Computed values

hexagonal molybdenum ditelluride, arsenic replacing molybdenum (As(Mo)) by r2SCAN+rVV10 → d_min(As–Te), q = -2 2.71 Å, arsenic displacement from the lattice site in the -2 charge state 0.85 Å